compound & case & functional & remark & E_vac − E_CBM [eV] \\
\hline
CdGeBr6 & sheet & LDA & - & 5.5 \\
As6SSe4Te4 & 2D form & WC & doubtful & 4.5 \\